DFT results

formula & system & functional & remark & result \\
\hline
the gas-phase reaction CF2CCHC(CF2)OH → CF2CCC(CF2)OH + H & - & ωB97M-V//PBE0-D3(BJ) & not checked against measurements & reaction enthalpy at 298 K 380.2 kJ/mol \\
the gas-phase reaction CH2C(OH)CHCO → CH2C(CH)OH + CO & - & ωB97M(2)//PBE0-D3(BJ) & not checked against measurements; a species has a lower, rearranged form & reaction enthalpy at 298 K 289.0 kJ/mol \\
gas-phase reaction Co(Me-amd)2 + H2O → Co(OH)(Me-amd) + HMe-amd & Me-amd: N,N'-dimethylacetamidinato & PBE0-D3(BJ) & not checked against measurements; a ground state's spin is unsure & reaction enthalpy at 298 K 57.0 kJ/mol; reaction entropy at 298 K and 1 bar 41 J/(mol K) \\
gas-phase reaction SrCp2 + HF → SrCpF + CpH & - & ωB97M-V//PBE0-D3(BJ) & not checked against measurements & reaction enthalpy at 298 K 0.9 kJ/mol; Gibbs energy of reaction at 298 K and 1 bar -6 kJ/mol; Gibbs energy of reaction at 500 K and 1 bar -10 kJ/mol; Gibbs energy of reaction at 700 K and 1 bar -15 kJ/mol \\
the gas-phase reaction Be(NEt2)2 → Be(NHEt)(NEt2) + C2H4 & - & ωB97M(2)//PBE0-D3(BJ) & not checked against measurements & reaction enthalpy at 298 K 78.7 kJ/mol \\
gas-phase reaction cyclo[C(CH2CH3)(SiI3)CHCHCHCH] → EtCp + SiI3 & - & ωB97M-V//PBE0-D3(BJ) & not checked against measurements & reaction enthalpy at 298 K 271.3 kJ/mol \\
the gas-phase reaction SiH2Cl2 + NH3 → SiHCl2(NH2) + H2 & - & ωB97M-V//PBE0-D3(BJ) & - & reaction enthalpy at 298 K -60.0 kJ/mol; Gibbs energy of reaction at 298 K and 1 bar -56 kJ/mol; Gibbs energy of reaction at 500 K and 1 bar -54 kJ/mol; Gibbs energy of reaction at 700 K and 1 bar -53 kJ/mol \\
gas-phase reaction Al(CH3CH(CH2)CH3)Cl2 → Al(CH3)Cl2 + CH3CHCH2 & - & rev-vdW-DF2//PBE0-D3(BJ) & not checked against measurements & reaction enthalpy at 298 K 75.0 kJ/mol \\
the gas-phase oxidative addition IrCl(CO)3 + Si2H6 → Ir(SiH3)2Cl(CO)3 & - & PBE0-D3(BJ)//ωB97X-D3(BJ) & the same calculation in ωB97M-V missed its lab check on transition metals' reaction enthalpies & reaction enthalpy at 298 K -96.4 kJ/mol \\
gas-phase reaction V(NMe2)4 → VH(NMe2)3 + MeN=CH2 & - & ωB97M(2)//PBE0-D3(BJ) & not checked against measurements & reaction enthalpy at 298 K 196.8 kJ/mol \\
the gas-phase reaction SiCl3(NHiPr) → SiHCl3 + HN=CMe2 & - & PBE0-D3(BJ) & not checked against measurements & reaction enthalpy at 298 K 162.4 kJ/mol; reaction entropy at 298 K and 1 bar 169 J/(mol K) \\
vapor-phase conversion of Pt(PF3)3 into PtH2(PF3)3 via H2 oxidative addition & - & PW6B95-D3(BJ)//ωB97X-D3(BJ) & the same calculation in ωB97M-V missed its lab check on transition metals' reaction enthalpies; the path may end in a higher isomer of the product & reaction enthalpy at 298 K 5.1 kJ/mol \\
gas-phase reaction Al(Me-amd)Cl2 → Al(Me-amd)Cl + Cl & Me-amd: N,N'-dimethylacetamidinate & RPBE//PBE0-D3(BJ) & not checked against measurements & reaction enthalpy at 298 K 473.0 kJ/mol \\
abstraction RhF6(g) + H(g) → RhF5(g) + HF(g) & - & PW6B95-D3(BJ)//ωB97X-D3(BJ) & the same calculation in ωB97M-V missed its lab check on transition metals' reaction enthalpies & reaction enthalpy at 298 K -387.6 kJ/mol \\
gas-phase reaction Al(Me-amd)(C2H5)2 → Al(C2H5)2 + Me-amd & Me-amd: N,N'-dimethylacetamidinate & rev-vdW-DF2//PBE0-D3(BJ) & not checked against measurements & reaction enthalpy at 298 K 469.9 kJ/mol \\
exchange reaction BCl3(g) + SiH(CH3)3(g) → BHCl2(g) + SiCl(CH3)3(g) & - & PW6B95-D3(BJ)//ωB97X-D3(BJ) & not checked against measurements & reaction enthalpy at 298 K -40.3 kJ/mol \\
gas-phase reaction Al(N(CH3)2)2Cp → Al(N(CH3)2)(CH3N)Cp + CH3 & - & r2SCAN+rVV10//PBE0-D3(BJ) & not checked against measurements & reaction enthalpy at 298 K 311.0 kJ/mol \\
gas-phase reaction NCCHO → NCCO + H & - & optB88-vdW//PBE0-D3(BJ) & not checked against measurements & reaction enthalpy at 298 K 359.8 kJ/mol \\
the gas-phase oxidative addition CuCl + SiH4 → CuH(SiH3)Cl & - & CCSD(T)//ωB97X-D3(BJ) & the same calculation in ωB97M-V missed its lab check on transition metals' reaction enthalpies; a large T1 diagnostic; a species has a lower, rearranged form; a species is a high-lying triplet, not what would really form & reaction enthalpy at 298 K 209.7 kJ/mol \\
gas-phase reaction ZnEt2 + NH3 → ZnEt(NH2) + C2H6 & - & ωB97M(2)//PBE0-D3(BJ) & not checked against measurements & reaction enthalpy at 298 K -49.7 kJ/mol \\
the gas-phase insertion HfF4 + SiCl2 → Hf(SiCl2F)F3 & - & CCSD(T)//ωB97X-D3(BJ) & the same calculation in ωB97M-V missed its lab check on transition metals' reaction enthalpies & reaction enthalpy at 298 K -57.8 kJ/mol \\
gas-phase proton-transfer reaction TiBr4 + HCOOH → Ti(HCOO)Br3 + HBr & - & r2SCAN-D4//ωB97X-D3(BJ) & the same calculation in ωB97M-V missed its lab check on transition metals' reaction enthalpies & reaction enthalpy at 298 K 20.6 kJ/mol \\
gas-phase reaction GaCl2(OiPr) → GaHCl2 + Me2CO & - & ωB97M-V//PBE0-D3(BJ) & not checked against measurements & reaction enthalpy at 298 K 88.3 kJ/mol; Gibbs energy of reaction at 298 K and 1 bar 37 kJ/mol; Gibbs energy of reaction at 500 K and 1 bar 1 kJ/mol; Gibbs energy of reaction at 700 K and 1 bar -36 kJ/mol \\
silylation channel of the gas-phase SiHCl3 + Si2Cl6 reaction leading to SiHCl2SiCl3 + SiCl4 & - & PW6B95-D3(BJ)//ωB97X-D3(BJ) & not checked against measurements & reaction enthalpy at 298 K 8.3 kJ/mol \\
gas-phase reaction Rh(EtCp)(C2H4)2 + NH3 → Rh(NH2)(C2H4)2 + EtCpH & - & ωB97M(2)//PBE0-D3(BJ) & not checked against measurements & reaction enthalpy at 298 K 238.6 kJ/mol \\
gas-phase reaction SiBr3I → SiBr3 + I & - & RPBE//PBE0-D3(BJ) & - & reaction enthalpy at 298 K 237.8 kJ/mol \\
gas-phase reaction TaF5 + NH3 → TaF4(NH2) + HF & - & ωB97M-V//PBE0-D3(BJ) & not checked against measurements & reaction enthalpy at 298 K 52.9 kJ/mol; Gibbs energy of reaction at 298 K and 1 bar 53 kJ/mol; Gibbs energy of reaction at 500 K and 1 bar 52 kJ/mol; Gibbs energy of reaction at 700 K and 1 bar 51 kJ/mol \\
the gas-phase reaction Mg(NEt2)2 → Mg(NHEt)(NEt2) + C2H4 & - & CCSD(T)//PBE0-D3(BJ) & not checked against measurements & reaction enthalpy at 298 K 80.8 kJ/mol \\
the gas-phase abstraction Cu(iPr-amd) + H → Cu(CH3CH(CH3)NC(CH3)NC(CH3)CH3) + H2 & iPr-amd: N,N'-diisopropylacetamidinate & r2SCAN-D4//ωB97X-D3(BJ) & the same calculation in ωB97M-V missed its lab check on transition metals' reaction enthalpies & reaction enthalpy at 298 K -137.2 kJ/mol \\
gas-phase reaction CH2CCHCCH → CHCCHCCH + H & - & r2SCAN+rVV10//PBE0-D3(BJ) & not checked against measurements & reaction enthalpy at 298 K 339.1 kJ/mol \\
exchange reaction Ni(CH2CHCH2)2(g) + Al(CH3)3(g) → Ni(CH2CHCH2)(CH3)(g) + Al(CH2CHCH2)(CH3)2(g) & - & CCSD(T)//ωB97X-D3(BJ) & not checked against measurements; a large T1 diagnostic & reaction enthalpy at 298 K 153.6 kJ/mol \\
gas-phase protolysis Ir(EtCp)(chd) + HI → Ir(chd)I + EtCpH & EtCpH: 1-ethylcyclopentadiene, chd: 1,3-cyclohexadiene & PW6B95-D3(BJ)//ωB97X-D3(BJ) & the same calculation in ωB97M-V missed its lab check on transition metals' reaction enthalpies & reaction enthalpy at 298 K 80.0 kJ/mol \\